Calculated properties

| Compound | Symmetry | System | Method | Result |
|---|---|---|---|---|
| monoclinic IrSBr₅ | C2 | - | r2SCAN+rVV10 | magnetic moment per atom 0.00 μ_B/atom |
| BaBeSi2Te6 | C2 | - | HSEsol | mean atomic volume 33.7 Å3/atom |
| hexagonal V₃SiB₄ | P-6m2 | - | r2SCAN | K_0 252 GPa |
| orthorhombic lanthanum copper silicide (LaCu₄Si₄) | Cmcm | NM calculation | r2SCAN | mean atomic volume 15.6 Å3/atom |